Calculated properties

1. CrWCu2Al2 in P4mm: AM05 mean atomic volume 13.0 Å³ per atom
2. Li8SF6 in R-3: r2SCAN+D4 calculated bandgap energy 5.65 eV
3. In2Ga2SSe3 in Pm: LDA formation energy from the elements -0.55 eV/atom
4. In3AlSbAs3 in Pmm2, at 2 GPa: HSE06 mean atomic volume 27.7 Å³ per atom
5. h-boron nitride in P6_3/mmc, +3% shear strain between [0001] and [1-100]: GFN1-xTB (tight binding) elastic strain energy 0.008 meV per atom, shear stress 0.010 GPa
6. AgCuAl2O4 in P-6m2, +0.5% biaxial strain in the (0001) plane: PET-OMAD-S (machine-learned potential) κl,avg (300 K) 30.62 W/mK, κph(300 K) perpendicular to the c axis 34.84 W/mK, c-axis component of the lattice thermal conductivity tensor at room temperature 22.18 W/mK, lattice thermal conductivity (κxx + κyy + κzz)/3 at room temperature with one isotope per element 30.87 W/mK
7. MnFe2In in Fm-3m: r2SCAN (remark: not the ground state) density 8.105 g/cc, mean nearest-neighbour (NN) spacing 2.656 angstrom, unit cell dimension a 6.133 angstrom, mean distance between the indium site and the 8 closest atoms 2.656 angstrom
8. GeSb2Te4 (GST124) in R3m: rVV10 minimum optical phonon frequency ω_min at the Γ point (imaginary modes negative) 31.89 1/cm